Computed values

With PBEsol, we obtain for Fe2Rh in Fd-3m a crystallographic density D_x of 10.13 g/cm³, an avg. NN distance r_NN of 2.450 Å, a lattice constant a of 6.554 Å and an average distance from the Fe site to its 6 nearest neighbors of 2.317 Å.
Calculations on CdCuOS in P4/nmm (under biaxial strain of -1.5% in the (100) plane) with SevenNet-0 (machine-learned potential) (remark: without LO-TO splitting) yield an ω_max(Γ) of 520 1/cm.
Calculations on Cu₂Ni in P3̄m1 (uniaxial strain ∥ [112̄0]: +2.25%, transverse dimensions constant) with MEAM (force field) (remark: without LO-TO splitting) yield an ω_max(Γ) of 233 1/cm.
With PBEsol, we obtain for F₆FeFr in R3̄ (with the lattice vectors of FrOsF₆) a magnetic moment per atom of 0.4 μ_B/atom.
Calculations on GePbSi₂Sn₄ in Cm with HSEsol yield a volume per atom of 29 Å³ per atom.
With AM05, we obtain for RbAgGe2 in P4/mmm (remark: without LO-TO splitting) an ω_max(Γ) of 407 1/cm.
With r²SCAN+rVV10+SOC, we obtain for BrCdS₂Sb in C2/m a formation energy per atom of -0.8 eV per atom.
With r2SCAN, we obtain for O₄Rb₄Ru in C2/m (applied [100]–[010] shear of +3.38%) a maximum local spin moment of 1.128 μB, a strain energy per atom of 0.614 meV atom⁻¹ and a σ_shear of 0.266 GPa.
Calculations on AgCuGa₂STe₃ in Cm (under biaxial strain of -1.5% in the (001) plane) with r2SCAN (remark: without LO-TO splitting) yield an ω_max(Γ) of 308 1/cm.
Calculations on ordered Sr₀.₅Ca₀.₅O in I4₁/amd with rigid-ion Morse (force field) (remark: without LO-TO splitting) yield an ω_max(Γ) of 478 1/cm.
With RPA@r²SCAN, we obtain for ordered Zr₀.₅Ti₁.₅N in Amm2 an E_mix (ref. Zr₂N and Ti₂N, both Pnnm) of 39.00 meV atom⁻¹.
With WC, we obtain for Y3ScO in Pm-3m a lowest ω_opt(Γ) (< 0 if imaginary) of 143.5 1/cm.